DFT results

Crystal  Space group  Theory  Permittivity at 633 nm (ε1)  Permittivity at 633 nm (ε2)
Pd3Pt5  P4/mmm, #123  DFT (r2SCAN)  -24  21
MgAu2ZnAl  P3m1, #156  DFT (r2SCAN)  8.7  23
MgRuRhGe  F-43m, #216  DFT (r2SCAN)  5.8  15
MgAu5In2  I4/mmm  DFT (r2SCAN)  -22  18
Ba3AlGe3  Imm2, #44  DFT (r2SCAN)  9.3  11
LaCuSn  P6_3/mmc, #194  DFT (r2SCAN)  1.4  13
La6PdAg5  Cmmm, #65  DFT (r2SCAN)  -1.9  11
Nb5AlP2  I4/mcm  DFT (r2SCAN)  0.44  24
Ba2IrSnN  P4/mmm, #123  r²SCAN+rVV10  -4.9  5.0
BiMn2PtO8  Cmmm, #65  r²SCAN+U  5.5  3.6
Ag4Sb3Se8  R-3m  r²SCAN+rVV10  12  6.8
Li(O2)4  R-3m, #166  DFT (r2SCAN)  1.9  0.02
Ti2NbRh2Al5  P4/mbm  DFT (r2SCAN)  1.5  25
Ba2Sr3Al5Sn  P-6m2, #187  DFT (r2SCAN)  1.8  21
La2Co2Te  P63/mmc  DFT (r2SCAN)  8.0  15
Y2Au7Al12  P-3, #147  DFT (r2SCAN)  -4.5  25